Computed values

CaZn2Cu3 [Cmmm] | GGA-PBEsol | average volume per atom: 15 Å³/atom
Co₂NiSi₆ [Immm, no. 71] | PET-MAD-S 1.6 (machine-learned potential) | average volume per atom: 13 Å³/atom